Computed values

formula & functional & remark & result \\
\hline
CuAl(112̄) [C2/m]/silica(100) [I4̄2d] contact & r²SCAN+rVV10 with HSE06 band edges & this method failed a lab check: a barrier's change between two metals on one substrate & φ_Bn 3.06 eV; φ_Bp 4.77 eV \\
α-FeSi2 on Ga2AsP(110) & r²SCAN with HSE06 band edges & this method failed a lab check: a barrier's change between two contacts on one III–V crystal; this method failed a lab check: a barrier's change between two nitrides or other such compounds on Si or Ge & φ_Bn 0.99 eV; φ_Bp 0.82 eV \\
RhGe on AlP(001) & r²SCAN with HSE06 band edges & this method failed a lab check: a barrier's change between two contacts on one III–V crystal; this method failed a lab check: a barrier's change between two nitrides or other such compounds on Si or Ge & φ_Bn 0.76 eV; φ_Bp 1.50 eV \\
aluminum(111) on a potassium chloride (110) (rock salt structure) substrate & r²SCAN+rVV10 with HSE06 band edges & - & φ_Bn 2.32 eV \\